Simulation summary

- β-Al0.75Ga1.25O3/β-Ga2O3 on β-Ga2O3(010): a dielectric-dependent hybrid with spin–orbit coupling (remark: this method failed a lab check: barrier for holes) valence band lineup (β-Al0.75Ga1.25O3 measured from β-Ga2O3) 0.00771 eV